Computed values

When S on N's site next to a vacancy of Ga in wurtzite GaN (P63mc) (charge +1, spin 3/2, about C3v symmetry, nucleus: Ga with 4 N at 1.93 to 1.94 Å, 1.93 Å from the atom with the most spin, mean of 6 alike) is calculated with DD-PBE0 on HSE06 geometries (remark: the ground state is unsure), the nuclear quadrupole coupling constant (NQCC) of gallium-69 is 9.26 MHz and the spin density integrated over the atom's Voronoi cell is -0.005 electrons.